- Hf₂SnSSe₅ (P3m1, #156): r2SCAN+rVV10 volume 25.2 Å³ per atom
- aluminium orthovanadate (AlVO₄) (F-43m, #216): r²SCAN lowest optical phonon at the zone centre (negative if imaginary) -25.13 cm⁻¹
- Ir₃Li (P4/mmm, #123), at the lattice parameters of Ir₃Zn: HSE mean Fermi velocity 5.349 10⁵ m/s
- CdCuSi (F-43m): GGA-PBEsol volume 17.2 Å³ per atom
- CsTaN₂ (I-42d, #122): GGA-PBEsol energy of formation -1.00 eV per atom
- sodium fluoride (NaF) (P6₃/mmc, #194): HSE calculated band gap 7.67 eV [experiment: NaF (Fm-3m): band gap = 11.5 eV (approximate)]
- ordered Cd₀.₂Zn₀.₈Te (P3m1, #156): DD-r2SCANH calculated band gap 2.14 eV
- CuCdAlS₃ (Cm, #8): HSE volume 20.7 Å³ per atom
- Gd₆As₂PSb₃ (C2/m, #12): GGA-PBEsol net moment 3.49 μB per atom
- Zr2ZnN (R-3m): HSE elastic Debye temperature 455.9 K
- disodium hexafluorotitanate (Na₂TiF₆) (P-62m, #189): GGA-PBEsol (remark: without LO-TO splitting) top optical phonon 502 cm⁻¹
- AgCaAsO₄ (I-4, #82): GGA-PBEsol mean electron mass 0.46 electron masses
- TiMoTe₄ (Pmmn, #59): r2SCAN+rVV10 lowest optical phonon at the zone centre (negative if imaginary) 22.02 cm⁻¹
- Al₄Pt₂GaGe (P-6m2, #187): r2SCAN-L (remark: doubtful: it includes the strain energy of another functional's geometry) energy of formation -0.27 eV per atom
- ordered Mg₀.₅Zn₀.₅S₀.₆₂₅Se₀.₃₇₅ (P3m1, #156): DFT-LDA mean electron mass 0.18 electron masses
- ZnCrF6 (R-3): MACE-MPA-0 (machine-learned potential) lowest optical phonon at the zone centre (negative if imaginary) 94.42 cm⁻¹
- RbNa2BiBr6 (R3): PET-MAD-S 1.6 (machine-learned potential) (remark: without LO-TO splitting) top optical phonon 169 cm⁻¹
- titanium(I) fluoride (TiF) (R-3m, #166), (0001) biaxial strain, ε = -2%: PBEsol+DMFT largest lasting moment of a d shell in the paramagnet 0.071 μB, largest instantaneous moment of a d shell 1.552 μB, mass enhancement of the quasiparticles 1.233
- C40 vanadium disilicide (P6₂22, #180), +1.2% strain applied along the [11-20] axis: WC calculated band gap 0.00 eV [experiment: unstrained VSi2 (P6222): band gap = 0 eV (a metal, no gap)]
- ordered W₀.₇₅Mo₀.₂₅S₀.₇₅Se₁.₂₅ (P3m1, #156), (0001) biaxial strain, ε = +2%: HISS calculated band gap 0.64 eV
- MgAl₂Se₄ (I-4, #82): SOGGA energy of formation -0.88 eV per atom
- Ti₂SnS₆ (P-3m1, #164): LAK (remark: doubtful: it includes the strain energy of another functional's geometry) energy of formation -1.15 eV per atom
- Sr₂MgSb₂ (Cmc2₁, #36): r²SCAN (remark: without LO-TO splitting) top optical phonon 253 cm⁻¹
- Ta₃Si₂ (P4/mbm, #127): GGA-PBEsol elastic constant C33 315.7 GPa, elastic constant C44 150.2 GPa, highest zone-centre vibration of the computed cell 476.1 cm⁻¹, Poisson's ratio (Hill average) 0.264, longitudinal speed of sound in a polycrystal 5.505 km/s, transverse speed of sound in a polycrystal 3.119 km/s
- indium mononitride (InN) (F-43m, #216), -1% strain applied along the [110] axis: PBEsol on HSE06 bands + SOC electron mobility at 300 K (mean over directions) 11360 cm²/(V s), electron mobility at 300 K (along the stress) 11760 cm²/(V s), electron mobility at 300 K (across the stress, on average) 11150 cm²/(V s) [experiment: unstrained InN (zincblende, F-43m): electron mobility = 220 cm²/(V s) (300 K)]
- La2GdAl3Te6 (P1): r²SCAN (remark: doubtful) mean electron mass 0.45 electron masses
- AuPt (Pmmn): GGA-PBEsol (remark: without LO-TO splitting) top optical phonon 173 cm⁻¹
- ordered Rb₁.₅K₀.₅S (P-4m2, #115): SCAN+rVV10 energy of formation -1.26 eV per atom
- BaAlInSe₂Te₂ (Ama2, #40): r²SCAN mean distance from In to its 4 nearest neighbours 2.706 Å
- KBiSTe (R3m, #160): HSE (remark: without LO-TO splitting) top optical phonon 208 cm⁻¹
- ordered Ge₀.₂₅Si₀.₇₅ (P2/m, #10), (010) biaxial strain, ε = -1%: optB88-vdW volume 20.9 Å³ per atom
- La2AuGe (Amm2): optB88-vdW volume 27.8 Å³ per atom